Calculated properties

crystal; space group; case; theory; remark; result
SbMnO₃; I4mm; -; rev-vdW-DF2; -; largest atomic spin magnetic moment 3.276 μB
MgMn4O8; R-3m; no spin; PBE; doubtful: it includes the strain energy of another functional's geometry; total energy relative to the ferromagnetically initialized calculation 902.4 meV per Mn atom